BEEF-vdW (Quantum ESPRESSO) run on O2 on an Os monolayer on Ni(111) under +7% strain with 3/4 ML of preadsorbed O (remark: may be unconverged) finished: WF before O2 adsorption = 6.39 eV
the mean of r²SCAN and BEEF-vdW run on O2 on a monolayer of Os on Co(0001) at +8% strain, with oxygen at 3/4 ML (remark: may be unconverged) finished: WF before O2 adsorption = 6.23 eV